Cs2HfO3 (Cmcm) was studied in hybrid DFT (HSE06) (remark: doubtful: it includes the strain energy of another functional's geometry), where its ΔE relative to P21/c equals -78.22 meV/atom.